DFT results

formula, space group, system, theory, result
Pd₂Co₄Fe₂Mn, P3m1, -, r²SCAN, N(E) within ~0.2 eV of E_F 0.760 states/eV per atom; spin polarisation near the Fermi level -58.71 %; maximum spin magnetic moment on a single atom 3.050 μ_B
NiHfSi₃, P2/m, under biaxial strain of +0.8% in the (100) plane, r²SCAN, lattice parameter a 3.858 Å; length of lattice vector b 3.797 Å; cell length c 10.33 Å; mass density 7.189 g/cm³; average distance from each atom to its closest neighbor 2.322 Å; shortest bond length from Ni to its first coordination sphere 2.156 Å